[DFT (PBEsol)] rhombohedral ScTaC2 [No. 166], (11-20) facet, 7.9 Å thick layer: surface energy = 3.46 J/m²